| compound | system | functional | remark | La–Cl distance [angstrom] |
|---|---|---|---|---|
| gaseous LaCl | name: lanthanum monochloride | ωB97X-D3(BJ) | a ground state's spin is unsure | 2.531 |